Calculated properties

[HSE06] (100) C2 Hf1 Ta1 surface in P4/nmm, t_film = 6.4 Å: E_vac − E_F = 3.7 eV
[PET-OMat-S (machine-learned potential)] Mg14NbBi in P-6m2, neutral Mg vacancy (next to 1 Bi, 10 Mg and 1 Nb), 48-atom cell, from the pure elements: E_form = 1.0 eV
[PBEsol+DMFT] F6 Pd1 Ta1 in C2/m, two-dimensional crystal, 1 monolayer: long-time d-shell moment in the paramagnet (maximum over sites) = 0.954 Bohr magnetons, maximum instantaneous local moment of a d shell = 0.997 Bohr magnetons
[vdW-DF3-opt2] (11-20) C2 Ga1 Sb1 Sc4 surface in P-6m2, t_film = 5.0 Å: E_vac − E_F = 3.8 eV
[optPBE-vdW] Co3 Ir1 Sc2 in R-3m, neutral Sc on the Ir site (ScIr), 24-atom simulation cell, with respect to the elemental phases: E_form = 2.3 eV
[HSE06] V6Pd3Ni2Ag in C2/m: volume = 13 Å^3/atom
[r²SCAN+D3(BJ)] Al2 Ir2 La1 in P4/nmm: volume = 19 Å^3/atom
[GGA-PBEsol] Ti6TaAlC4 in P-6m2, neutral O interstitial, 48-atom cell, from the pure elements: E_form = -5.1 eV
[GGA-PBEsol] Hf1 Mn1 Si1 in Pnma, As substituting for Si (AsSi), doped with 12.5% arsenic (remark: doubtful: the average over energy may be far from the value at the Fermi level itself, and can even change the other way): spin polarization near E_F = 16.49 %
[BLYP] Mg2 O3 Zn1 in P-3m1, Bi substituting for Zn (BiZn), site fraction 1/4 (remark: doubtful: it includes the strain energy of another functional's geometry): substitutional energy = 4.6 eV
[vdW-DF-cx] Ti2NbRu3 in P4/mmm: ΔH_f = -0.6 eV atom⁻¹
[HSE06] Nb2 Pd1 S2 Se4 in C2/m, two-dimensional crystal, 1 monolayer: DOS near E_F (about ±0.2 eV) = 0.133 states/eV per atom
[r²SCAN+rVV10] Ge1 I2 in P63mc, two-dimensional crystal, 4 layers thick: ionization potential = 5.9 eV
[rev-vdW-DF2] S3 Se1 Sn1 Ti1 in P3m1: ΔH_f = -0.9 eV atom⁻¹
[PET-OMat-S (machine-learned potential)] Y3ScIr4 in P4/mmm: minimum optical phonon frequency ω_min at the Γ point (imaginary modes negative) = 52.48 1/cm
[HSEsol] U2SbN2 in I4/mmm: maximum spin magnetic moment on a single atom = 1.308 Bohr magnetons